Calculated properties

## Ti8CN4 in P-4m2, No. 115, point defect Nb(Ti) (site 4 of 4), site fraction 1/16
HSE06 hybrid DFT results
density of states N(E) averaged over approximately E_F ± 0.4 eV: 0.379 states/eV per atom

## Ti12AgIn3 in P4/mmm, Pb substituting for In (site 2 of 2), 1 in 6
r2SCAN meta-GGA results
density of states N(E) averaged over approximately E_F ± 0.4 eV: 1.259 states/eV per atom